Computed values

* PtHg4Cl2 (I4/mcm): hybrid DFT (HSE06) calculated band gap 0.00 eV
* Rh5SnTa2 (P4/mmm): DFT (PBE) net moment 0.00 μB/atom